Calculated properties

γ-Si3N4 [#227] was studied in DFT-LDA, where its relative total energy (P63/m phase taken as zero) equals 18.73 meV/atom.
spinel Ge3N4 was studied in GGA-PBE (remark: doubtful), where its relative total energy (P63/m phase taken as zero) equals 106.2 meV/atom.